Computed values

When the reaction Ga(C2H5)3(g) → Ga(C2H5)2* + C2H5* (dissociative adsorption; Ga(C2H5)2 goes to the N atom and C2H5 to the Al atom) at two top atoms that face each other across a trough (bare Al and bare N) on bare AlN(10-10) (1.23 nm² cell) is calculated with r²SCAN+rVV10, the length of the newly formed Ga-N bond in the product is 1.97 Å and the length of the newly formed C-Al bond in the product is 2.01 Å.